Simulation summary

indium gallium zinc oxide (ZnInGaO4) in R3m, no. 160
functional: DFT-r2SCAN
thermal pressure slope ∂P_th/∂T along a at 300 K: 3.3 MPa/K
thermal pressure slope ∂P_th/∂T along b at 300 K: 3.3 MPa/K
thermal pressure slope ∂P_th/∂T along c at 300 K: 2.9 MPa/K

GdTa7O19 in P-6c2, no. 188
functional: DFT-r2SCAN
thermal pressure slope ∂P_th/∂T along a at 300 K: 4.4 MPa/K
thermal pressure slope ∂P_th/∂T along b at 300 K: 4.4 MPa/K
thermal pressure slope ∂P_th/∂T along c at 300 K: 1.7 MPa/K